Calculated properties

Crystal  Functional  Volume-normalized absorption cross-section of a small spherical particle in water, averaged over λ = 700–1350 nm [μm² per μm³]  Volume-normalized absorption cross-section of a small spherical particle in water, averaged over λ = 400–700 nm [μm² per μm³]
Heusler InPd2Lu  r2SCAN meta-GGA  3.7  34.8